Calculated properties

cubic In<sub>2</sub>O<sub>3</sub>, In-site Ga paired with In-site Ga, charge +1, spin 1/2, on the In site with 6 O at a mean 2.18 Å and the In site with 6 O at a mean 2.19 Å, about C1 symmetry, nucleus: In with 6 O at 2.09 to 2.32 Å, 4.85 Å from the atom with the most spin | HSE06 (remark: the isotropic part lacks core polarization) | isotropic ¹¹⁵In hyperfine coupling a: -28.0 MHz | axial ¹¹⁵In hyperfine coupling b (A∥ = a + 2b): 1.22 MHz
(10-14) FeCl<sub>2</sub>, reaction Fe(hfac)2* → Fe vacancy + Fe(hfac)2(g) at a top Fe atom (originally bonded to 5 Cl), 1.50 nm² cell | HSE06-D3(BJ)//r2SCAN+rVV10 (remark: not checked against measurements; includes a rearrangement of the surface; the vacancy's form may be peculiar to r2SCAN+rVV10) | desorption energy of the etch product: 2.17 eV
α-quartz SiO2 [P3221], Al on Si's site next to interstitial Cu, in its lowest form at each charge | HSE06 (remark: not checked against measurements) | transition level above valence band (+1/0): 2.64 eV | pressure coefficient of the transition level's height above the valence band (+1/0): 50 meV/GPa | pressure coefficient of the transition level's depth below the conduction band (+1/0): 55 meV/GPa
alpha-Al<sub>2</sub>O<sub>3</sub> [R-3c], Al-site Mg paired with Al-site Zr, in its lowest form at each charge | HSE06 (remark: the supercell may bias an open shell's anisotropy; not checked against measurements) | slope of the formation energy with tensile biaxial strain in the (001) plane (charge -1, Fermi level at the valence band top): -538 meV/% | slope of the formation energy with tensile strain under uniaxial stress along [100] (charge -1, Fermi level at the valence band top, minimum over orientations): -205 meV/% | slope of the formation energy with tensile strain under uniaxial stress along [100] (charge -1, Fermi level at the valence band top, maximum over orientations): -174 meV/%
a-Al<sub>3</sub>O<sub>3</sub>N, one Ne atom, at one cell's bottleneck, in a ring of 5 Al, 1 N and 4 O atoms, centred 1.61 Å from the nearest atom of the undisturbed glass, closest contact Ne to O 2.12 Å | r2SCAN+rVV10 (remark: not checked against measurements; a learned potential made the glass) | barrier to permeation (highest point of the easiest path through the glass, relative to the free gas): 2.96 eV | barrier to diffusion (highest point of the easiest path through the glass, relative to the lowest site): 2.86 eV | zero-point correction to the barrier to permeation: 0.05 eV
amorphous GaZnO_x (Ga/Zn = 1/5), Ga atom (neighbours O at 1.80, 1.85, 1.88 and 1.90 Å; nearest metal Zn at 3.07 Å; 2.41 Å from the defect) at interstitial H (charge +1; as a hydroxyl; nearest metals Ga at 2.4 Å, Zn at 2.4 Å, Zn at 2.5 Å, Ga at 2.6 Å and Zn at 2.7 Å) | HSE06 ΔSCF on r2SCAN geometries (remark: not checked against measurements; a learned potential made the glass; without the cell's charged background, about 0.2 eV higher per unit of positive charge) | core-level Ga 2p binding-energy shift (relative to its element's mean in the defect-free film): 0.34 eV
interstitial O in amorphous In-Ga oxide (In:Ga = 1:5), at a site where it rests at charge 0 as a peroxide ion, with O bonded to Ga at 1.87 Å, Ga at 2.12 Å, and O bonded to Ga at 1.89 Å, Fermi level at the conduction band minimum, against ½O2 | HISS (remark: a learned potential made the glass; not checked against measurements, and a related check on crystals missed; a single hole may be bound too weakly; one site in one model; includes a lasting rearrangement of the glass) | formation energy (charge -1): -0.48 eV
luzonite Ga3AlAs4 [P-43m], Au on Ga's site, an ordered alloy | r2SCAN (remark: the spin is unsure) | unpaired electrons (charge -1): 1 | unpaired electrons (charge -2): 0.0 | local moment on the Au atom (charge -1, in its PAW sphere): 0.18 μB
the gas-phase protolysis SiBr(NH2)3 + NH3 → Si(NH2)4 + HBr | ωB97X-D3(BJ) | reaction entropy at 298 K and 1 bar: -24.8 J/(mol K) | zero-point contribution to the reaction enthalpy: -6.3 kJ/mol
monoclinic Ga<sub>2</sub>O<sub>3</sub>, Ga-site Mg paired with O-site S, charge 0, spin 1/2, on the O site with 3 Ga at a mean 1.91 Å and the Ga site with 6 O at a mean 2.00 Å, about C1 symmetry, nucleus: S with 2 Ga at 2.21 to 2.33 Å, 1 O at 2.49 Å and 1 Mg at 2.55 Å, part of the defect and with the most spin | HSE06 (remark: this charge is never the stable one; the isotropic part lacks core polarization) | principal ³³S hyperfine value (smallest in size): -3.22 MHz | principal ³³S hyperfine value (middle in size): -4.36 MHz | principal ³³S hyperfine value (largest in size): 184 MHz
C [Fd-3m], Li on C's site, net spin 1 μB at charge -2 and 0 μB at charge -3 | DD-r2SCAN (remark: an unsure charge correction; such values missed their lab check) | vertical emission energy if radiative (electron capture at charge -2): 0.92 eV | vertical photoionization energy (electron release from charge -3): 1.33 eV | vertical emission energy if radiative (hole capture at charge -3): 4.26 eV | vertical photoionization energy (hole release from charge -2): 4.66 eV
amorphous In-Ga-Zn oxide (In:Ga:Zn = 4:2:3), Zn atom (bonded to 3 O; to 4 O without the defect; 1.83 Å from the defect) at an O vacancy (charge 0; the missing O was bonded to 2 In and 2 Zn; nearest metals Zn at 1.8 Å, In at 1.9 Å, Zn at 2.1 Å, In at 2.4 Å and Ga at 3.4 Å) | r2SCAN (remark: such values missed their lab check; a learned potential made the glass) | quadrupole coupling C_Q of ⁶⁷Zn: -13.0 MHz | field-gradient asymmetry η: 0.28